Calculated properties

Q: What does DFT-PBEsol give for B₇P₂As₃Sb₂ [R3m] (remark: doubtful: the gap is so narrow that the bands may be inverted)?
A: The electron effective mass m* is 0.33 m_0.

Q: What does DFT-PBEsol give for AcInSe₂ [R-3m]?
A: The electron effective mass m* is 0.64 m_0.

Q: What does r2SCAN+D3(BJ)-ATM give for CaMg2CdO4 [Cmmm]?
A: The electron effective mass m* is 0.32 m_0.

Task: estimate the DFT-PBEsol result for ordered Mg₀.₄Cd₀.₆S₀.₆Se₀.₄ [R3m].
Answer: electron effective mass m* 0.14 m_0

Task: estimate the SG4 result for SrIn₂S₂Se₂ [Cccm].
Answer: electron effective mass m* 0.23 m_0

Q: What does DFT-r2SCAN give for NaAg₂ScCl₆ [R3] (remark: doubtful)?
A: The electron effective mass m* is 3.00 m_0.

Q: What does PBEsol+D3(BJ) give for Ca₂MgO₃ [P-3m1]?
A: The electron effective mass m* is 0.64 m_0.

Q: What does r2SCAN+D4 give for InAsO₄ (indium arsenate) [I4₁/amd]?
A: The electron effective mass m* is 0.25 m_0.